Crystal  Symmetry  System  Functional  Highest phonon energy [meV]
TiPdPtAu  I-4m2  -  PBEsol + spin-orbit coupling  31
Mg2RhAu  P4/mmm  -  DFT (r2SCAN)  44
cubic ordered ZnTe0.75Se0.25  P-43m  p-type carriers  PBEsol on HSE06 bands + spin-orbit coupling  27
orthorhombic In11Sr3  Immm  -  DFT (r2SCAN)  20
tetragonal Co2HfSi2  I4/mmm  -  PBEsol + spin-orbit coupling  66
tetragonal ordered Mg0.5Zn0.5Se  P-4m2  p-type carriers  PBEsol on HSE06 bands + spin-orbit coupling  43
tetragonal IrLaGe3  I4mm  -  PBEsol + spin-orbit coupling  35
orthorhombic WTi  Amm2  -  PBEsol + spin-orbit coupling  36
tetragonal MnMo4Ta5  P4/mmm  -  PBEsol + spin-orbit coupling  34
tetragonal InZrRh2  I4/mmm  -  DFT (r2SCAN)  30
L12 Pt3Zr  -  -  DFT (r2SCAN)  27
tetragonal Pd2Zr  I4/mmm  -  DFT (r2SCAN)  28
CaF2  Fm-3m  electrons  PBEsol on HSE06 bands  59
Ca2NiSi3  Fmmm  -  DFT (r2SCAN)  53